formula; case; functional; remark; molecular adsorption energy (negative if bound) [eV]
a-SiO₂ with a surface OH coverage of 4.1 per nm²; WCl5 adsorbed, 1.45 nm² cell; HSE06-D3(BJ)//r²SCAN+rVV10; "not checked against measurements; one patch of a glass that a learned potential made; the slab has a lower form"; -1.20
clean ruthenium (0001) surface; trichloro(propyl)silane adsorbed, 1.01 nm² cell; r²SCAN+rVV10; -; -1.11
amorphous Si₃N₄ with surface densities of 4.3 NH₂ and 4.3 NH per nm²; "(cyclopentadienyl)tris(dimethylamido)hafnium adsorbed on a full inhibitor layer of benzotriazole (bound by benzotriazole + NH2* → C6H4N3* + NH3; 3.4 per nm²), 1.16 nm² cell"; HSE06-D3(BJ)//r²SCAN+rVV10; "not checked against measurements; one patch of a glass that a learned potential made; the slab has a lower form"; -0.82
a-Al₂O₃ with a surface OH coverage of 7.2 per nm²; "bis(tert-butylimido)bis(dimethylamido)molybdenum adsorbed on a full inhibitor layer of (dimethylamino)trimethylsilane (bound by SiMe3(NMe2) + H* → SiC3H9* + C2H7N; 2.7 per nm²), less one molecule per cell,, 1.11 nm² cell"; r²SCAN+rVV10; "not checked against measurements; crowded by its periodic images; one patch of a glass that a learned potential made; the slab has a lower form"; -1.11
clean tungsten (110) surface; "bis(ethylbenzene)molybdenum adsorbed on a full inhibitor layer of butanethiol (bound by BuSH → C4H9* + S* + ½ H2; 2.7 per nm²), 1.48 nm² cell"; optB88-vdW//r²SCAN+rVV10; "not checked against measurements; a structure isn't fully relaxed"; -1.16